TiIrCoAl (F-43m), Fe substituting for Ir, 1 in 8
functional: DFT (r2SCAN)
density of states within about 0.4 eV of the Fermi level: 0.297 states/eV per atom
net spin moment of the cell: 7 μB
largest spin moment on one atom: 1.223 μB

AlIn2PAs2 (P-3m1), neutral As vacancy, 24 atoms per supercell
functional: TASK
density of states within about 0.4 eV of the Fermi level: 0.229 states/eV per atom